Simulation summary

Q: What does r2SCAN meta-GGA give for nitrogen substituting for oxygen together with added hydrogen near the amorphous Al<sub>2</sub>O<sub>3</sub>/amorphous InGaZnO<sub>4</sub> interface (6.6 Å from interface 2 on the amorphous InGaZnO<sub>4</sub> side) (remark: one site in one model; the glass itself may hold the carrier; the passivant doesn't stay bonded at the defect; includes a wider rearrangement of the stack; an unsure charge correction; its depth differs with its charge; the same calculation in HSE06 missed its lab check)?
A: The (+6/0) charge transition level above the VBM of amorphous InGaZnO<sub>4</sub> is 1.02 eV.

Q: What does HISS give for C-on-O substitutional defect near the amorphous HfO<sub>2</sub>/amorphous InGaZnO<sub>4</sub> heterointerface (3.7 Å from interface 2 on the amorphous InGaZnO<sub>4</sub> side) (remark: one site in one model; a metastable level in HSE06; includes a wider rearrangement of the stack; an unsure charge correction; the same calculation in HSE06 missed its lab check)?
A: The (+5/+4) charge transition level above the VBM of amorphous InGaZnO<sub>4</sub> is 1.44 eV.

Task: estimate the TASK result for Zn-on-Si substitutional defect near the amorphous SiO<sub>2</sub>/amorphous InGaZnO<sub>4</sub> heterointerface (a-SiO<sub>2</sub> side, 0.5 Å from interface 2, site with 4 O nearest neighbors) (remark: one site in one model; includes a wider rearrangement of the stack; not converged with the cell's size; the same calculation in HSE06 missed its lab check).
Answer: (-1/-2) charge transition level above the VBM of amorphous InGaZnO<sub>4</sub> 0.42 eV